Computed values

crystal & method & remark & ΔHf [eV/atom] \\
\hline
O3-NaVS2 & PET-OMat-S (machine-learned potential) & not the ground state & -1.03 \\